First-principles data

formula & symmetry & system & method & remark & result \\
\hline
SrPtMg2Si & I4mm, tetragonal & - & rMS-RPBEl & - & electronic DOS in a window of about ±0.2 eV centered on the Fermi energy 0.381 states/eV per atom \\
Pd5Ag & P4/mmm & - & PET-OMat-S (machine-learned potential) & - & cell volume per atom 15.7 Å³ per atom \\
Rh3Pt6Zn2Cd & C2/m, monoclinic & - & DFT-PBEsol & - & longitudinal acoustic velocity (polycrystalline average) 4.743 km s⁻¹; S-wave velocity of the polycrystalline material 2.415 km s⁻¹; θD from elastic constants 330.2 K \\
NiCu2In & P4/mmm, tetragonal & - & DFT-PBEsol & - & electronic DOS in a window of about ±0.2 eV centered on the Fermi energy 0.475 states/eV per atom; avg. Fermi velocity vF 6.036 10⁵ m/s; arithmetic mean of the Voigt and Reuss shear moduli 50.66 GPa; Young's modulus (Voigt–Reuss–Hill average) 136.4 GPa; single-crystal elastic constant C11 184.9 GPa; single-crystal elastic constant C12 143.3 GPa \\
TiSnTe4 & P3m1, trigonal & - & r2SCAN+rVV10 & - & a 3.972 Å; c 13.38 Å; density ρ 6.151 g/cc; average nearest-neighbor distance 2.858 Å; min. Te–1NN distance 2.802 Å; longest Te bond length in the first coordination shell 2.916 Å \\
Zn3Sn3SbP5 & Cm & - & DFT-HSE06 & doubtful: it includes the strain energy of another functional's geometry & excess enthalpy over a mechanical mixture of R3m ZnSnP2 and R3m ZnSnSb2 38.60 meV per atom \\
PbCrF6 & R-3, rhombohedral & in the PbMoF6 lattice & LDA+U+SOC & - & net magnetic moment μ 0.25 μB per atom \\
CsRb2TaTe4 & I-42m, tetragonal & - & r2SCANh & - & calculated Eg (direct) 2.143 eV \\
Zn6SeSTe4 & I222, orthorhombic & -0.8% (010) biaxial strain & DFT-r2SCAN & - & calculated Eg 0.83 eV \\
Rb3SeO4F & P-43m & - & DFT-r2SCAN & without LO-TO splitting & top zone-centre optical mode 857 cm^-1 \\
La3Cd & Pm-3m, cubic & - & DFT-HSE06 & - & calculated Eg 0.00 eV \\
ordered Cs2SiAs0.5P1.5 & Cm, monoclinic & - & DFT-r2SCAN & - & directional harmonic mean hole mass ⟨1/mh*⟩⁻¹ 0.809 m₀; highest zone-center phonon frequency of the computed cell 465.6 cm^-1; excess enthalpy over a mechanical mixture of Ibam Cs2SiP2 and Ibam Cs2SiAs2 0.962 meV per atom \\